Computed values

r2SCAN gives orthorhombic Cd8S3O2SeTe2 in Pmm2 a mean O–neighbor distance (4 nearest neighbors) of 2.303 Å.